DFT results

WCr4Ga (space group F-43m, #216), copper substituting for chromium (Cu_Cr), substituted fraction x = 1/16 by MACE-MPA-0 (machine-learned potential) => substitution energy 0.79 eV
WSTe, neutral tellurium vacancy (V_Te) in a sheet, relative to the pure elements, supercell of 48 atoms by DFT-PBEsol => defect formation energy 1.62 eV
Fe3Co2PtNi6 (space group Pmm2), neutral Fe-on-Pt antisite, 48-atom cell by r2SCAN+rVV10 => density of states within about 0.4 eV of the Fermi level 0.551 states/eV per atom, spin polarisation near the Fermi level -50.57 %, net spin moment of the cell 71.63 μB, largest spin moment on one atom 3.196 μB
Sr2Ir4AlGe3 (space group P-4m2), neutral Ir vacancy (site 1 of 3), 30-atom cell by DFT-PBEsol => density of states within about 0.4 eV of the Fermi level 0.488 states/eV per atom
3R-ScAgO2 by DFT-PBEsol => volume 13.5 Å³ per atom
HfTiN (space group P3m1, #156) by DFT-HSE06 => computed band gap 0.00 eV
MnAg3Se4 (space group I-42m), (100) surface, 5.8 Å film by DFT-r2SCAN => surface energy 0.37 J/m²
Zr2Fe2In (space group P4/mbm, #127), titanium substituting for zirconium (Ti_Zr), substituted fraction x = 1/12 by DFT-r2SCAN (remark: doubtful) => substitution energy 0.32 eV
Rb2LiAlH6 (space group Fm-3m, #225), cesium substituting for rubidium (Cs_Rb), substituted fraction x = 1/8 by DFT-r2SCAN => lattice constant a 8.134 Å, mean distance from the doped site to its 12 nearest neighbours 2.959 Å, change in volume per atom 2.472 %
CaNiCN (space group P4/nmm, #129) by r2SCAN+rVV10 => density of states within about 0.2 eV of the Fermi level 0.282 states/eV per atom
CdO (space group P63/mmc), (10-11) surface, 8.2 Å film by DFT-r2SCAN => surface energy 1.05 J/m² [expt.: CdO (Fm-3m): mean surface energy = 0.5 J/m² (rough surface enthalpy from heat of dissolution of powder, heat of solution calorimetry)]
ScMn2Ga4 (space group I4/mmm, #139), (101) face, 4.0-Å-thick slab by DFT-r2SCAN => surface energy 1.09 J/m²